First-principles data

TiN (Fm-3m), self-supporting film (orientation (100), thickness 1.06 nm), 5 atomic planes, ordered array of 5.6 N adatoms per nm² on the upper surface, at 300 K, current flow in the [001] direction / RPBE on rescaled r2SCAN geometries (remark: not checked against measurements) / conductance per unit width in the ballistic limit: 13.4 G₀/nm / area-normalized ballistic conductance: 0.970 ×10¹⁵ S/m² / ballistic conductance per area normalized to the bulk value: 0.883 / ratio of electrical conductivity to that of the bulk for a common constant relaxation time: 0.722 / ballistic conductance relative to the clean film along the same crystal direction: 0.836
RhSi (Pnma), self-supporting film (orientation (010), thickness 0.93 nm), conduction along [100] at 300 K, 6 atomic planes thick / PBEsol + non-self-consistent spin-orbit coupling on rescaled r2SCAN geometries (remark: not checked against measurements) / ballistic-limit G/W (chemical potential shift Δμ = -0.2 eV): 2.67 G₀/nm / ballistic-limit G/W (chemical potential shift Δμ = -0.1 eV): 2.30 G₀/nm / ballistic-limit G/W (chemical potential shift Δμ = +0.1 eV): 3.21 G₀/nm / ballistic-limit G/W (chemical potential shift Δμ = +0.2 eV): 3.42 G₀/nm